vdW-DF-cx run on Ti3Zr2C2N3 (C2/m, monoclinic), (100) surface, film 9.0 angstroms in thickness (remark: doubtful: it includes the strain energy of another functional's geometry) finished: surface energy = 4.08 J/m2
r2SCAN run on AuAgSn2 (P21/m), (001) surface, 14.1 Å film finished: surface energy = 0.44 J/m2
HSE06 run on Sc5ZrIn4 (P4/mmm), (110) surface, 9.3 Å film (remark: doubtful: it includes the strain energy of another functional's geometry) finished: surface energy = 1.09 J/m2
SevenNet-l3i5 (machine-learned potential) run on cubic ZrN, (110) surface, film 9.7 angstroms in thickness finished: surface energy = 2.24 J/m2
PBEsol run on Nb5CrMn4 (P4/mmm), (101) surface, 11.9 Å film finished: surface energy = 3.20 J/m2
LDA run on MgHgSe2 (Pna21), (100) surface, 14.8 Å film (remark: doubtful: it includes the strain energy of another functional's geometry) finished: surface energy = 0.37 J/m2
PBEsol run on AuPd2InSn2 (P-3m1), (10-10) surface, 4.0 Å film finished: surface energy = 0.73 J/m2
WC run on V8W (I4/mmm, tetragonal), (100) surface, film 8.9 angstroms in thickness (remark: doubtful: it includes the strain energy of another functional's geometry) finished: surface energy = 2.95 J/m2